First-principles data

ScZr3Ir4 (Pmmm) by r2SCAN → L* (CIELAB colour) 77, a* (CIELAB colour) 1, CIELAB yellow-blue coordinate b* 4, chroma (C*$_{ab}$) 4
tetragonal SrPd$_{9}$Ge$_{2}$ (No. 141) by r2SCAN → L* (CIELAB colour) 81, a* (CIELAB colour) 2, CIELAB yellow-blue coordinate b* 1, chroma (C*$_{ab}$) 2
monoclinic Ag$_{3}$GeSe$_{2}$S$_{2}$ (No. 5) by r2SCAN → L* (CIELAB colour) 52, a* (CIELAB colour) -9, CIELAB yellow-blue coordinate b* 3, chroma (C*$_{ab}$) 9
NiIrZn2 (P4/mmm) by r2SCAN → L* (CIELAB colour) 81, a* (CIELAB colour) 1, CIELAB yellow-blue coordinate b* 0.00, chroma (C*$_{ab}$) 1
hexagonal Sm$_{2}$Zn$_{6}$Ge$_{3}$ (No. 189) by r2SCAN → L* (CIELAB colour) 82, a* (CIELAB colour) -1, CIELAB yellow-blue coordinate b* -1, chroma (C*$_{ab}$) 2
SrPtBi (I41md) by r²SCAN+rVV10 → L* (CIELAB colour) 70, a* (CIELAB colour) 4, CIELAB yellow-blue coordinate b* 3, chroma (C*$_{ab}$) 5
hexagonal CaAgGa (No. 187) by r2SCAN → L* (CIELAB colour) 81, a* (CIELAB colour) -2, CIELAB yellow-blue coordinate b* -8, chroma (C*$_{ab}$) 8
tetragonal Hf$_{5}$AlPb$_{2}$ (No. 140) by r2SCAN → L* (CIELAB colour) 72, a* (CIELAB colour) 4, CIELAB yellow-blue coordinate b* -2, chroma (C*$_{ab}$) 5
LuTc2 (P63/mmc) by r2SCAN → L* (CIELAB colour) 83, a* (CIELAB colour) 2, CIELAB yellow-blue coordinate b* 3, chroma (C*$_{ab}$) 3
tetragonal Mg$_{2}$Ru$_{2}$Sn (No. 127) by r2SCAN → L* (CIELAB colour) 75, a* (CIELAB colour) 0.00, CIELAB yellow-blue coordinate b* 1, chroma (C*$_{ab}$) 1
Cs4RbCa3Br12 (Im-3m) by r²SCAN+rVV10 → L* (CIELAB colour) 31, a* (CIELAB colour) 0.00, CIELAB yellow-blue coordinate b* -2, chroma (C*$_{ab}$) 2
tetragonal RhPdP (No. 129) by r2SCAN → L* (CIELAB colour) 75, a* (CIELAB colour) 2, CIELAB yellow-blue coordinate b* 4, chroma (C*$_{ab}$) 4
CaMgAg6 (Pmm2) by r2SCAN → L* (CIELAB colour) 93, a* (CIELAB colour) -1, CIELAB yellow-blue coordinate b* 7, chroma (C*$_{ab}$) 7
tetragonal Ag$_{8}$Ge (No. 139) by r2SCAN → L* (CIELAB colour) 91, a* (CIELAB colour) 1, CIELAB yellow-blue coordinate b* 4, chroma (C*$_{ab}$) 4
MgSc2NbN4 (P2/m) by r2SCAN → L* (CIELAB colour) 52, a* (CIELAB colour) -3, CIELAB yellow-blue coordinate b* -15, chroma (C*$_{ab}$) 15
tetragonal Ca$_{5}$Hg$_{3}$ (No. 140) by r2SCAN → L* (CIELAB colour) 88, a* (CIELAB colour) 0.00, CIELAB yellow-blue coordinate b* -1, chroma (C*$_{ab}$) 1
rhombohedral Zr$_{4}$C$_{2}$S (No. 166) by r2SCAN → L* (CIELAB colour) 68, a* (CIELAB colour) 5, CIELAB yellow-blue coordinate b* 3, chroma (C*$_{ab}$) 5
tetragonal BaMg$_{8}$Al$_{4}$ (No. 139) by r2SCAN → L* (CIELAB colour) 91, a* (CIELAB colour) -1, CIELAB yellow-blue coordinate b* 0.00, chroma (C*$_{ab}$) 1
tetragonal Sr$_{2}$PtAu$_{3}$Sn$_{4}$ (No. 115) by r2SCAN → L* (CIELAB colour) 80, a* (CIELAB colour) 0.00, CIELAB yellow-blue coordinate b* 11, chroma (C*$_{ab}$) 11
tetragonal NiRh$_{3}$Pt$_{4}$ (No. 139) by r2SCAN → L* (CIELAB colour) 89, a* (CIELAB colour) 0.00, CIELAB yellow-blue coordinate b* 2, chroma (C*$_{ab}$) 2
orthorhombic NbAlB$_{4}$ (No. 71) by r2SCAN → L* (CIELAB colour) 73, a* (CIELAB colour) 0.00, CIELAB yellow-blue coordinate b* 4, chroma (C*$_{ab}$) 4
monoclinic Y$_{6}$P$_{5}$F (No. 12) by r2SCAN → L* (CIELAB colour) 61, a* (CIELAB colour) -6, CIELAB yellow-blue coordinate b* -3, chroma (C*$_{ab}$) 6
gamma-gallium by r2SCAN → L* (CIELAB colour) 94, a* (CIELAB colour) 0.00, CIELAB yellow-blue coordinate b* 0.00, chroma (C*$_{ab}$) 0.00
orthorhombic Sc$_{4}$In$_{3}$Sn (No. 25) by r2SCAN → L* (CIELAB colour) 73, a* (CIELAB colour) -1, CIELAB yellow-blue coordinate b* 8, chroma (C*$_{ab}$) 8
tetragonal BaCaLa$_{2}$Ni (No. 123) by r2SCAN → L* (CIELAB colour) 80, a* (CIELAB colour) 3, CIELAB yellow-blue coordinate b* 0.00, chroma (C*$_{ab}$) 3
tetragonal Nb$_{5}$SnGe$_{2}$ (No. 140) by r2SCAN → L* (CIELAB colour) 76, a* (CIELAB colour) 2, CIELAB yellow-blue coordinate b* 3, chroma (C*$_{ab}$) 4
quaternary Heusler MnFeCoGa by r2SCAN → L* (CIELAB colour) 80, a* (CIELAB colour) -4, CIELAB yellow-blue coordinate b* 6, chroma (C*$_{ab}$) 7
orthorhombic CaPt$_{2}$Si$_{4}$ (No. 62) by r2SCAN → L* (CIELAB colour) 76, a* (CIELAB colour) 0.00, CIELAB yellow-blue coordinate b* 0.00, chroma (C*$_{ab}$) 0.00
tetragonal WPt$_{9}$Cu$_{2}$ (No. 123) by r2SCAN → L* (CIELAB colour) 86, a* (CIELAB colour) 1, CIELAB yellow-blue coordinate b* 4, chroma (C*$_{ab}$) 4
orthorhombic Ba$_{3}$GaGe$_{3}$ (No. 44) by r2SCAN → L* (CIELAB colour) 70, a* (CIELAB colour) -2, CIELAB yellow-blue coordinate b* -5, chroma (C*$_{ab}$) 5
tetragonal Nb$_{2}$FePd (No. 123) by r2SCAN → L* (CIELAB colour) 80, a* (CIELAB colour) 1, CIELAB yellow-blue coordinate b* 1, chroma (C*$_{ab}$) 1
Ti8Ga4C3N (P-3m1) by r2SCAN → L* (CIELAB colour) 77, a* (CIELAB colour) -2, CIELAB yellow-blue coordinate b* 5, chroma (C*$_{ab}$) 6